Na3LiWO5 (P-1), (100) surface, 10.4 Å film by DFT-r2SCAN => calculated smallest direct gap 2.969 eV
AsBiGa₂ (I-42d), (110)-oriented surface, 6.4 Å thick by HSE12s+SOC => calculated smallest direct gap 0.577 eV